DFT results

Nb3WC2 (space group Cm) (-0.5% uniaxial strain along [001]) was studied in SCAN, where its DOS within ~0.2 eV of EF equals 0.400 states/eV per atom.
Within PBE, Heusler Ni2MnSn is found to have a DOS within ~0.2 eV of EF of 0.658 states/eV per atom, a mean Fermi velocity ⟨vF⟩ of 4.419 10⁵ m/s, a spin polarization P close to the Fermi level of -27.88 % and a maximum atom-resolved spin moment of 3.469 Bohr magnetons.
MoC (space group #194) was studied in PBE, where its DOS within ~0.2 eV of EF equals 0.391 states/eV per atom.
Within PBE, GePbCSn (space group #25) is found to have a DOS within ~0.2 eV of EF of 0.278 states/eV per atom and a mean Fermi velocity ⟨vF⟩ of 6.521 10⁵ m/s.
Within PBEsol, CsCl-type PtAl is found to have a DOS within ~0.2 eV of EF of 0.335 states/eV per atom and a mean Fermi velocity ⟨vF⟩ of 9.380 10⁵ m/s.
Within PBE, VMoC (space group P3m1) (+1% biaxial strain in the (11-20) plane, other dimensions held) is found to have a DOS within ~0.2 eV of EF of 0.506 states/eV per atom, a mean Fermi velocity ⟨vF⟩ of 4.437 10⁵ m/s, a total energy per atom referenced to zero strain of 4.213 meV/atom and an avg. in-plane stress (+ = tension) of 5.723 GPa.
Within SCAN, ordered InP0.5Sb0.5 (space group #156) ((11-20) in-plane biaxial strain of -0.5%) (remark: doubtful: the k-mesh, or the interpolation on it, may be too coarse) is found to have a DOS within ~0.2 eV of EF of 0.042 states/eV per atom.
PdNiGe2 (space group Pmc21) was studied in PBEsol, where its DOS within ~0.2 eV of EF equals 0.259 states/eV per atom.
LaAgZn (space group #187) (lattice parameters set to LaAgCu values) was studied in LDA, where its DOS within ~0.2 eV of EF equals 0.876 states/eV per atom and its mean Fermi velocity ⟨vF⟩ equals 3.831 10⁵ m/s.
VCoNiSi6 (space group I4mm) (+2% biaxial strain in the (001) plane) was studied in PBE, where its DOS within ~0.2 eV of EF equals 0.357 states/eV per atom, its total energy per atom referenced to zero strain equals 6.824 meV/atom and its avg. in-plane stress (+ = tension) equals 3.667 GPa.
Within PBEsol, TiNbSi2 (space group Pmm2) is found to have a DOS within ~0.2 eV of EF of 0.586 states/eV per atom and a mean Fermi velocity ⟨vF⟩ of 4.519 10⁵ m/s.
HfTiN (space group #31) (uniaxially strained by +1.2% along [010]) was studied in PBE (remark: doubtful: the average over energy may be far from the value at the Fermi level itself, and can even change the other way), where its DOS within ~0.2 eV of EF equals 0.474 states/eV per atom.